DFT results

At the PBEsol level, Co substitution for Mo at the (112)[1-10] symmetric tilt GB in C11b-type MoSi2 (solute coverage of one atom per 0.82 nm²) (remark: not checked against measurements) shows a ΔW_sep per solute atom (Rice-Wang), solute at the most stable site of either fracture surface, negative for embrittlement of -1.46 eV.

According to r2SCAN, S solute atom in the Σ7 (321)/[-111] symmetric tilt GB in face-centred cubic Cu (solute coverage of one atom per 0.96 nm²) (remark: only its sign was checked against measurements) has a solute-induced change in the work of separation per solute atom in the Rice-Wang model, solute staying where cleavage leaves it (negative = embrittling) of -1.46 eV and a work of separation with solute minus that without, per area (solute not moved to another surface site after cleavage) of -0.24 J/m2.

According to r2SCAN, Si at a Σ = 13 (431)[-111] symmetric tilt GB in body-centred cubic Mo (solute coverage of one atom per 1.01 nm²) (remark: only its sign was checked against measurements) has a ΔW_sep per solute atom (Rice-Wang), solute at the most stable site of either fracture surface, negative for embrittlement of -0.77 eV and a change in the Griffith work of interfacial separation due to the solute (most stable site on either fracture surface) of -0.12 J/m2.

According to r2SCAN, Si on the Al site at the metastable symmetric Σ5 [001] tilt boundary with (310) boundary plane in θ-CuAl2 (solute coverage of one atom per 0.91 nm²) (remark: not checked against measurements) has a solute-induced change in the work of separation per solute atom in the Rice-Wang model, solute staying where cleavage leaves it (negative = embrittling) of 0.25 eV, a work of separation with solute minus that without, per area (solute not moved to another surface site after cleavage) of 0.04 J/m2 and a FS segregation energy of the solute from a substitutional site in bulk CuAl2, solute remaining at the site exposed by cleavage (negative = bound) of -0.18 eV.

At the PBEsol level, Cu_Al at the Σ3 (112)[1-10] STGB in CsCl-type IrAl (solute coverage of one atom per 0.88 nm²) (remark: not checked against measurements) shows a ΔW_sep per solute atom (Rice-Wang), solute at the most stable site of either fracture surface, negative for embrittlement of 0.98 eV.

At the RPBE level, chlorine at the coincidence-site-lattice interface between copper (111) and tantalum-terminated rock-salt TaN(111) (Γ = 1/0.72 atoms/nm², 13:9 interface supercell, twisted by 13.9°, TaN lattice strained -2.3% and -2.3%) (remark: the same calculation in r2SCAN missed its lab check; an idealized interface, with no sites tried inside the TaN; the partner has distorted; the conductor would break within itself first) shows a free-surface minus interface segregation energy per solute atom (Rice-Wang, negative = embrittling), with the solute on the Cu fracture surface of -2.99 eV.

At the r2SCAN level, interstitial C at the (112)[1-10] symmetric tilt grain boundary in C11b WSi2 (solute coverage of one atom per 0.82 nm²) (remark: not checked against measurements) shows a solute-induced change in the work of separation per solute atom in the Rice-Wang model, solute staying where cleavage leaves it (negative = embrittling) of -0.92 eV, a work of separation with solute minus that without, per area (solute not moved to another surface site after cleavage) of -0.18 J/m2 and an energy to move an interstitial solute from bulk WSi2 to the free surface, solute as found on cleavage (negative if bound) of -3.21 eV.

According to r2SCAN, the P atom occupying one Sc site at a Σ11 (113)/[1-10] symmetric tilt grain boundary in Cu3Au-type Al3Sc (solute coverage of one atom per 1.11 nm²) (remark: not checked against measurements) has a ΔW_sep per solute atom (Rice-Wang), solute at the most stable site of either fracture surface, negative for embrittlement of -0.96 eV, a change in the Griffith work of interfacial separation due to the solute (most stable site on either fracture surface) of -0.14 J/m2 and a surface segregation energy from a substitutional site in bulk Al3Sc, solute at its most stable site on either fracture surface (negative if bound) of -2.50 eV.

At the RPBE level, P segregant at the N-terminated Ir(111)/TiN(111) coincidence interface (Γ = 1/1.02 atoms/nm², 16:13 interface supercell, twisted by 13.9°, TiN lattice strained 0.8% and 0.8%) (remark: the same calculation in r2SCAN missed its lab check; an idealized interface, with no sites tried inside the TiN) shows a free-surface minus interface segregation energy per solute atom (Rice-Wang, negative = embrittling), with the solute on the Ir fracture surface of -0.30 eV.

At the RPBE level, Ta at the Mo(110)/TiN(111) coincidence interface with Ti-terminated TiN (Γ = 1/0.98 atoms/nm², 14:13 interface supercell, twisted by 0.8°, TiN lattice strained 0.2% and -2.7%) (remark: the same calculation in r2SCAN missed its lab check; an idealized interface, with no sites tried inside the TiN) shows a free-surface minus interface segregation energy per solute atom (Rice-Wang, negative = embrittling), with the solute on the Mo fracture surface of -0.08 eV.

At the PBEsol level, hcp Ru (11-23)[1-100] symmetric tilt grain boundary containing Co (solute coverage of one atom per 0.83 nm²) (remark: only its sign in r2SCAN was checked against measurements) shows a ΔW_sep per solute atom (Rice-Wang), solute at the most stable site of either fracture surface, negative for embrittlement of -0.26 eV.

According to RPBE, Cl substituting for Si at the coincidence interface of Si-terminated CoSi2(111) with N-terminated WC-type TaN(0001) (one solute atom per 0.86 nm², matched at 7:12 surface cells, rotated by 10.9°, TaN strained by -2.2% and -2.2%) (remark: the same calculation in r2SCAN missed its lab check; an idealized interface, with no sites tried inside the TaN; a lower structure may exist; the clean interface may be only metastable; the conductor would break within itself first; the fracture surfaces are metastable) has a change in ideal work of separation per segregant atom, Rice-Wang thermodynamic model, segregant on the CoSi2 fracture surface (negative if embrittling) of -2.20 eV.

At the r2SCAN level, Ti_Ni at the (110) twin boundary of MnP-type NiSi (solute coverage of one atom per 0.68 nm²) (remark: not checked against measurements; the fracture surfaces are metastable) shows a ΔW_sep per solute atom (Rice-Wang), solute at the most stable site of either fracture surface, negative for embrittlement of -0.66 eV, a change in the Griffith work of interfacial separation due to the solute (most stable site on either fracture surface) of -0.16 J/m2 and a surface segregation energy from a substitutional site in bulk NiSi, solute at its most stable site on either fracture surface (negative if bound) of -1.37 eV.

At the RPBE level, Cl in place of Si at the Σ = 5 (210) symmetric tilt grain boundary (tilt axis [001]) in fluorite NiSi2 (solute coverage of one atom per 1.30 nm²) (remark: not checked against measurements; the cut leaves faces that lie above the crystal's plain ones) shows a solute-induced change in the work of separation per solute atom in the Rice-Wang model, solute staying where cleavage leaves it (negative = embrittling) of -1.78 eV.

At the RPBE level, Mo solute at the Σ5(210)[001] STGB in fcc Ir (solute coverage of one atom per 0.83 nm²) (remark: only its sign in r2SCAN was checked against measurements; the fracture surfaces are metastable) shows a ΔW_sep per solute atom (Rice-Wang), solute at the most stable site of either fracture surface, negative for embrittlement of -0.10 eV.

According to r2SCAN, Cl in place of Co at the Σ = 5 (310) symmetric tilt grain boundary (tilt axis [001]) in fluorite CoSi2 (solute coverage of one atom per 0.89 nm²) (remark: not checked against measurements; the host has moments that may be an artifact; the fracture surfaces are metastable) has a solute-induced change in the work of separation per solute atom in the Rice-Wang model, solute staying where cleavage leaves it (negative = embrittling) of -4.81 eV, a work of separation with solute minus that without, per area (solute not moved to another surface site after cleavage) of -0.86 J/m2 and a FS segregation energy of the solute from a substitutional site in bulk CoSi2, solute remaining at the site exposed by cleavage (negative = bound) of -5.56 eV.

At the r2SCAN level, interstitial O at the (131) twin boundary in C54 TiSi2 (areal solute density 1/0.73 nm⁻², indices referred to a cell with a < b < c) (remark: not checked against measurements) shows a ΔW_sep per solute atom (Rice-Wang), solute at the most stable site of either fracture surface, negative for embrittlement of -2.18 eV, a change in the Griffith work of interfacial separation due to the solute (most stable site on either fracture surface) of -0.48 J/m2 and a free-surface segregation energy ΔE_seg^FS in TiSi2, relative to the solute on an interstitial bulk site, for the most stable site on either fracture surface (negative = segregation favored) of -3.31 eV.

According to r2SCAN, Ti at the Cu(111)/α-Al2O3(0001) coincidence interface with O-terminated α-Al2O3 (Γ = 1/0.72 atoms/nm², 13:4 interface supercell, twisted by 13.9°, Al2O3 lattice strained -4.2% and -4.2%) (remark: this method missed its lab check; an idealized interface, with no sites tried inside the Al2O3; a lower, rearranged form isn't counted; the host has moments that may be an artifact; the conductor would break within itself first; the fracture surfaces are metastable; the bare oxygen-rich face may have a lower form) has a free-surface minus interface segregation energy per solute atom (Rice-Wang, negative = embrittling), with the solute on the Cu fracture surface of 5.49 eV and an areal change in interface separation energy caused by the solute, solute left on the Cu surface of 1.22 J/m2.

According to r2SCAN, Cl substituting for Ti at the coincidence interface of C54 TiSi2(001) with Si-terminated 3C-SiC(111) (one solute per 0.59 nm² of interface, 3:7 surface-cell match, rotation angle 10.7°, SiC under 1.6% and 1% in-plane strain, a shortest, c longest) (remark: this method missed its lab check; an idealized interface, with no sites tried inside the SiC; the two sides sheared, so it depends on the coverage; includes a transfer of charge that parted faces wouldn't have) has a change in ideal work of separation per segregant atom, Rice-Wang thermodynamic model, segregant on the SiC fracture surface (negative if embrittling) of -3.62 eV and a solute effect on work of separation, ΔW_sep per unit area, solute on the SiC cleavage surface of -0.98 J/m2.

According to r2SCAN+rVV10, interfacial Si in the Ir(111)/two-layer graphene coincidence supercell (one solute atom per 0.83 nm², matched at 13:16 surface cells, rotated by 13.9°, graphene strained by -0.5% and -0.5%) (remark: the same calculation in r2SCAN missed its lab check; an idealized interface, with no sites tried inside the graphene) has a free-surface minus interface segregation energy per solute atom (Rice-Wang, negative = embrittling), with the solute on the Ir fracture surface of -0.14 eV and an areal change in interface separation energy caused by the solute, solute left on the Ir surface of -0.03 J/m2.

At the RPBE level, Ti-site S at the coherently matched interface of TiSi2(001) (C54 structure) with SiO2(0001) (α-quartz, O termination) (one solute per 0.59 nm² of interface, 1:1 surface-cell match, rotation angle 0.1°, SiO2 under -2.9% and -3.4% in-plane strain, a shortest, c longest) (remark: the same calculation in r2SCAN missed its lab check; an idealized interface, with no sites tried inside the SiO2; a lower, rearranged form isn't counted; the fracture surfaces are metastable; the host has moments that may be an artifact; the conductor would break within itself first; the bare oxygen-rich face may have a lower form) shows a change in ideal work of separation per segregant atom, Rice-Wang thermodynamic model, segregant on the TiSi2 fracture surface (negative if embrittling) of -3.58 eV.

At the RPBE level, N at the coincidence-type interphase boundary between (111)-oriented Cu and (0001)-oriented, Ta-terminated trigonal Ta2N (Γ = 1/0.72 atoms/nm², 13:9 interface supercell, twisted by 13.9°, Ta2N lattice strained -1.2% and -1.2%) (remark: the same calculation in r2SCAN missed its lab check; an idealized interface, with no sites tried inside the Ta2N; the conductor would break within itself first) shows a free-surface minus interface segregation energy per solute atom (Rice-Wang, negative = embrittling), with the solute on the Cu fracture surface of 1.77 eV.

According to PBEsol, B in an interstitial site of the Σ3 (111)[1-10] symmetrical tilt boundary in CsCl-structured NiAl (solute coverage of one atom per 0.57 nm²) (remark: not checked against measurements) has a ΔW_sep per solute atom (Rice-Wang), solute at the most stable site of either fracture surface, negative for embrittlement of -1.08 eV.

According to r2SCAN, silicon on Ru sites in the RuAl(110) / N-terminated TiN(111) coincidence interface (Γ = 1/1.64 atoms/nm², 13:21 interface supercell, twisted by 11.3°, TiN lattice strained 1.7% and -1.2%) (remark: this method missed its lab check; an idealized interface, with no sites tried inside the TiN; the host has moments that may be an artifact; may not be fully relaxed) has a change in ideal work of separation per segregant atom, Rice-Wang thermodynamic model, segregant on the TiN fracture surface (negative if embrittling) of -0.36 eV and a solute effect on work of separation, ΔW_sep per unit area, solute on the TiN cleavage surface of -0.04 J/m2.